Calculated properties

When the initial uptake of BCl3 with no inhibitor on bare Si(100), with buckled dimers (p(2×2)) versus methylated amorphous SiO2 (a model of SiOCH), with 2.8 Si-CH3 and 1.4 OH per nm² (gas-phase precursor at a pressure of 10 Pa) is calculated with transition-state theory on rev-vdW-DF2//r2SCAN+rVV10 (no better than guessing on published processes) (remark: this method missed its lab check on sticking probabilities; first steps on ideal surfaces, not a film's selectivity; one patch of a glass that a learned potential made; the slab may have a lower form; this approach missed its lab check on selectivity; uptake on bare Si may be too high), the log10 of the uptake rate on bare Si over that on SiOCH (400 °C) is 4.4.